DFT results

*BH3 → *BH2 + *H on Mo(110) predosed with boron to 23.2 atoms nm⁻² (surface cell area 1.12 nm²) was studied in r2SCAN+rVV10//rev-vdW-DF2 (remark: not checked against measurements; an adsorbed state may be short-lived), where its reaction energy for separately adsorbed reactants and products equals -0.36 eV. Within rev-vdW-DF2//r2SCAN+rVV10, the reaction [C4H10O3P]* + HfI4 → I* + [C4H10O3P]HfI3* at a full inhibitor layer of butylphosphonic acid (bound by BuPO3H2 → PC4H10O3* + ½ H2; 5.7 per nm²), less one molecule per cell, on clean (0001) facet of Ru (1.57 nm² supercell) (remark: not checked against measurements; a chelated product may be lower; the reference layer relaxed to a lower form) is found to have a reaction energy from the separated reactants to the adsorbed products of -1.49 eV. the Ta(NH)F2*-to-Ta(HF)NF* step on an ε-TaN(10-11) slab terminated by N atoms was studied in optB88-vdW//rev-vdW-DF2 (remark: this method puts whole depositions too far uphill), where its reaction energy for separately adsorbed reactants and products equals 1.88 eV. F–P bond scission of PF* to F* + P* over the Al/Ni termination of NiAl(110) was studied in r2SCAN+rVV10//rev-vdW-DF2 (remark: not checked against measurements), where its reaction energy for separately adsorbed reactants and products equals -0.60 eV. the reaction SiN(C(CH3)(NCH3))(CH3)* → Me-amd* + Si* on Ni/Si-terminated NiSi(111) (Me-amd: N,N'-dimethylacetamidinate) was studied in RPBE//rev-vdW-DF2 (remark: not checked against measurements), where its reaction energy for separately adsorbed reactants and products equals -0.18 eV. Within rev-vdW-DF2//r2SCAN+rVV10, the etch step H(g) → H (on its neighbour Si), with the surface's Ge-Si parted (the first reaction of H• near the Ge-Si dimer bond of (*Si)2(*SiH)GeH) on Si0.5Ge0.5(100)-(2×1), with one H on each dimer atom (at a site where one Si atom starts bonded to H at 1.49, Ge at 2.38, Ge at 2.39, Ge at 2.44 Å, 1.22 nm² cell) (remark: not checked against measurements; its electronic state is in doubt; one random arrangement of the alloy) is found to have an E(product) − E(separated reactants) of -1.34 eV. Within ωB97M-V//r2SCAN+rVV10, the reaction O-H* + Hf(OiPr)4 → O-Hf(OiPr)3* + iPrOH (Hf(OiPr)4 = tetraisopropoxohafnium) on amorphous Ta2O5 film surface with an areal OH density of 4.7/nm² (1.27 nm² supercell) (remark: not checked against measurements; one patch of a glass that a learned potential made; the path is probably at a poor site; the slab has a lower form) is found to have a reaction energy from the separated reactants to the adsorbed products of -2.18 eV, a reaction energy to the fully separated products, referenced to the separated reactants of -1.56 eV, a reaction energy including product desorption, relative to the separated reactants, with the surface annealed of -2.32 eV and an energy of desorption of the volatile product of 0.63 eV. Within optB88-vdW//rev-vdW-DF2, CH3C(O)NCH(a) → CH3C(O)NC(a) + H(a) on the Ir(111) facet (remark: not checked against measurements) is found to have a reaction energy for separately adsorbed reactants and products of -0.28 eV. Within ωB97M-V//r2SCAN+rVV10, the reaction O-SiCl3* + NH3 → O-SiCl2(NH2)* + HCl (co-reactant's ligand exchange; following O-H* + SiCl4 → O-SiCl3* + HCl; the grafted Si is bonded to one O of the surface) on α-cristobalite SiO2(101) terminated by 4.9 non-geminal single silanol groups per nm² (1.63 nm² surface cell) (remark: not checked against measurements) is found to have a reaction energy with both reactants and products at infinite separation of 0.05 eV, an energy of reaction from isolated reactants to isolated products, at the best site identified of -0.05 eV, an E(adsorbed products) − E(separated reactants), before desorption of -0.42 eV and an energy required to desorb the gaseous product of 0.47 eV. splitting of surface-bound SiHOC(CH3)(CHC(CH3)(O)) into acac* and SiH* on the Co/Si-terminated (100) facet of CoSi (acac: acetylacetonate) was studied in optB88-vdW//rev-vdW-DF2 (remark: not checked against measurements), where its reaction energy for separately adsorbed reactants and products equals 0.41 eV. Within optB88-vdW//rev-vdW-DF2, SiBr2I(a) → SiBrI(a) + Br(a) on the Si-terminated (111) face of TiSi2, Strukturbericht C54 (remark: not checked against measurements) is found to have a reaction energy for separately adsorbed reactants and products of -0.01 eV. The reaction [C5H7O2]* + Ru(tmm)(CO)3 → [C5H7O2]Ru(tmm)(CO)2* + CO (Ru(tmm)(CO)3 = tricarbonyl(trimethylenemethane)ruthenium) at a full inhibitor layer of acetylacetone (enol) (bound by Hacac + OH* → C5H7O2* + H2O; 2.8 per nm²) on Cu2O(100) with 5.6 bridging OH per nm² (a model of copper's native oxide) (1.43 nm² cell) was studied in r2SCAN+rVV10 (remark: not checked against measurements), where its reaction energy from the separated reactants to the adsorbed products equals 0.99 eV. Within HSE06-D3(BJ)//r2SCAN+rVV10, the reaction CH3* + H* → CH4(g) (recombinative desorption) at two top atoms that surface each other across a trough (Ga-CH3 and As-H) on GaAs (110) surface, otherwise clean (1.35 nm² surface cell) (remark: not checked against measurements) is found to have a reaction energy ΔE_r to the isolated products of -0.53 eV, a reaction energy with products still adsorbed of -0.76 eV and an energy required to desorb the gaseous product of 0.23 eV. The reaction Si-N + H2 → Si-H + H-N of one molecule with one Si-N bond in silicon-rich hydrogenated amorphous silicon nitride (SiN:H) with 13% H (modelled as Si52N56H16) (at one 1.79 Å bond picked for a low transition state, with the attacked Si bonded to 2 N and 2 Si, and the leaving N to 3 Si at angles of 112° and 115° to the bond) was studied in r2SCAN+rVV10 (remark: this method missed its lab check on reaction energies; the glass is a bond-switching model; the attacked bond doesn't fully break), where its net reaction energy E_rxn (reference: molecule in vacuum and empty glass matrix, negative values favorable) equals 0.66 eV. Within rev-vdW-DF2, the reaction SiClOH* → SiOH* + Cl* on Si-terminated Mo3Si(110) (remark: not checked against measurements) is found to have a reaction energy for separately adsorbed reactants and products of 0.07 eV. the dissociation of adsorbed N2 to 2 adsorbed N atoms on the Si termination of IrSi(011) (cell with b < a < c) was studied in r2SCAN+rVV10//rev-vdW-DF2 (remark: not checked against measurements), where its reaction energy for separately adsorbed reactants and products equals 1.61 eV.